First-principles data

| Crystal | Symmetry | Case | Functional | Remark | Result |
|---|---|---|---|---|---|
| orthorhombic FeSe | Cmme, orthorhombic | -1.5% isotropic strain within the (001) plane | r²SCAN+rVV10 | - | density of states within about 0.4 eV of the Fermi level 0.370 states/eV per atom; largest spin moment on one atom 2.828 μB |
| Eu<sub>4</sub>Ag<sub>3</sub>InAs<sub>4</sub> (europium silver indium arsenide) | P-6m2, hexagonal | - | RPBE | doubtful | density of states within about 0.4 eV of the Fermi level 0.286 states/eV per atom; spin polarisation near the Fermi level 20.62 % |
| SnPb<sub>4</sub>Si (tin lead silicide) | P3m1, trigonal | at a pressure of 1.5 GPa | optB88-vdW | - | density of states within about 0.4 eV of the Fermi level 0.255 states/eV per atom |
| Ge<sub>3</sub>C<sub>2</sub>Si | P6<sub>3</sub>/mmc, hexagonal | - | r2SCAN meta-GGA | - | density of states within about 0.4 eV of the Fermi level 0.254 states/eV per atom |
| W<sub>3</sub>HfS<sub>8</sub> (tungsten hafnium sulfide) | P-6m2, hexagonal | - | PBE+D3(BJ) | - | density of states within about 0.4 eV of the Fermi level 0.106 states/eV per atom |
| Hf<sub>3</sub>TiAl<sub>2</sub>C<sub>2</sub> (hafnium titanium aluminum carbide) | P-3m1, trigonal | +1.5% equibiaxial strain in (0001), other strain components zero | DFT (PBEsol) | - | density of states within about 0.4 eV of the Fermi level 0.338 states/eV per atom; energy relative to the unstrained cell 7.907 meV/atom; mean in-plane stress, positive in tension 5.287 GPa |
| ZrPt<sub>3</sub>Se<sub>8</sub> (zirconium platinum selenide) | C2/m, monoclinic | uniaxial strain ε = +1.5% along [001] | PBE+D3(BJ) | - | density of states within about 0.4 eV of the Fermi level 0.261 states/eV per atom; energy relative to the unstrained cell 1.231 meV/atom; uniaxial stress, positive in tension 1.169 GPa |
| Cr<sub>2</sub>OSe | P-4m2, tetragonal | magnetic ordering: ferromagnetic | LDA+U | - | density of states within about 0.4 eV of the Fermi level 0.256 states/eV per atom; spin polarisation near the Fermi level 0.26 %; largest spin moment on one atom 3.473 μB |
| Mo2SbTe3 | P3m1 | on the lattice of Bi2SbTe3 | vdW-DF-C09 | - | density of states within about 0.4 eV of the Fermi level 0.662 states/eV per atom; spin polarisation near the Fermi level 0.62 %; largest spin moment on one atom 2.622 μB |
| Hf<sub>3</sub>VO<sub>8</sub> (hafnium vanadium oxide) | Immm, orthorhombic | - | DFT (PBEsol) | doubtful | density of states within about 0.4 eV of the Fermi level 0.284 states/eV per atom; spin polarisation near the Fermi level 99.52 % |
| CrMoN<sub>2</sub> (chromium molybdenum nitride) | Cc, monoclinic | - | DFT (PBE) | doubtful | density of states within about 0.4 eV of the Fermi level 0.527 states/eV per atom |
| Hf<sub>2</sub>TaNbC<sub>4</sub> (hafnium tantalum niobium carbide) | Imma, orthorhombic | Imma site ordering, fraction of unlike pairs = 46% | DFT (PBEsol) | - | density of states within about 0.4 eV of the Fermi level 0.288 states/eV per atom |
| MoCrO<sub>4</sub> (molybdenum chromium oxide) | Cmm2, orthorhombic | uniaxially strained by +2% along [100], zero transverse strain | DFT (PBE) | - | density of states within about 0.4 eV of the Fermi level 0.283 states/eV per atom; largest spin moment on one atom 2.550 μB; energy relative to the unstrained cell 6.627 meV/atom; uniaxial stress, positive in tension 10.33 GPa |
| Ca3ZnCu2O6 | P2/m | - | DFT (PBE) | - | density of states within about 0.4 eV of the Fermi level 0.147 states/eV per atom |
| TaSiC2 | P3m1 | P3m1 order with 25% unlike pairs | RPBE | - | density of states within about 0.4 eV of the Fermi level 0.253 states/eV per atom |
| AlBSb<sub>2</sub> | Amm2, orthorhombic | - | DFT-LDA | doubtful | density of states within about 0.4 eV of the Fermi level 0.321 states/eV per atom |
| Pt7Si4 | Imm2 | at 4 GPa | optB88-vdW | - | density of states within about 0.4 eV of the Fermi level 0.336 states/eV per atom |
| SbGa2N3 | P3m1 | - | WC | - | density of states within about 0.4 eV of the Fermi level 0.194 states/eV per atom |
| MgHg2CoO4 | Cm | - | optB88-vdW | - | density of states within about 0.4 eV of the Fermi level 0.434 states/eV per atom; largest spin moment on one atom 2.386 μB |
| Nb<sub>2</sub>TiVO<sub>8</sub> (niobium titanium vanadium oxide) | Cm, monoclinic | uniaxial strain ε = -0.75% along [010] | DFT (PBEsol) | doubtful: the average over energy may be far from the value at the Fermi level itself, and can even change the other way | density of states within about 0.4 eV of the Fermi level 0.401 states/eV per atom; spin polarisation near the Fermi level 59.21 % |
| In<sub>3</sub>Cu<sub>5</sub>O<sub>4</sub> (indium copper oxide) | Cm, monoclinic | at a pressure of 6 GPa | r2SCAN meta-GGA | doubtful | density of states within about 0.4 eV of the Fermi level 0.164 states/eV per atom |
| Nb8Ni2GaSi | P422 | - | DFT (PBEsol) | - | density of states within about 0.4 eV of the Fermi level 0.847 states/eV per atom |
| CdSn<sub>5</sub>Se<sub>6</sub> (cadmium tin selenide) | Cmm2, orthorhombic | - | DFT-LDA | - | density of states within about 0.4 eV of the Fermi level 0.225 states/eV per atom |
| WN (tungsten nitride) | P6<sub>3</sub>mc, hexagonal | - | SCAN | - | density of states within about 0.4 eV of the Fermi level 0.368 states/eV per atom |
| Mo<sub>3</sub>TaS<sub>5</sub>Te<sub>3</sub> | Pm, monoclinic | uniaxial strain ε = +2.4% along [100] | DFT-LDA | - | density of states within about 0.4 eV of the Fermi level 0.304 states/eV per atom |
| ScB3N4 | Amm2 | on the lattice of AlB3N4 | rVV10 | - | density of states within about 0.4 eV of the Fermi level 0.130 states/eV per atom |
| Cr<sub>2</sub>MoO<sub>9</sub> (chromium molybdenum oxide) | Cmmm, orthorhombic | - | DFT (PBE) | - | density of states within about 0.4 eV of the Fermi level 0.359 states/eV per atom |
| Al-Au compound Al<sub>2</sub>Au | I4/mcm, tetragonal | using the Al<sub>2</sub>Cu cell parameters | r2SCAN meta-GGA | - | density of states within about 0.4 eV of the Fermi level 0.266 states/eV per atom |
| LaAs<sub>2</sub> (lanthanum arsenide) | Cmce, orthorhombic | - | DFT (PBEsol) | - | density of states within about 0.4 eV of the Fermi level 0.354 states/eV per atom |
| Mg<sub>3</sub>Cd<sub>3</sub>Mn<sub>2</sub>O<sub>8</sub> (magnesium cadmium manganese oxide) | Pmm2, orthorhombic | - | r2SCAN meta-GGA | not the ground state | density of states within about 0.4 eV of the Fermi level 0.038 states/eV per atom; spin polarisation near the Fermi level 69.21 %; largest spin moment on one atom 4.534 μB |
| TaSnPt2Se8 | P2/m | - | r²SCAN+D3(BJ) | - | density of states within about 0.4 eV of the Fermi level 0.438 states/eV per atom |
| Hf<sub>2</sub>Zr<sub>3</sub>Se<sub>10</sub> (hafnium zirconium selenide) | I4/mmm, tetragonal | - | DFT (PBEsol) | doubtful | density of states within about 0.4 eV of the Fermi level 0.423 states/eV per atom |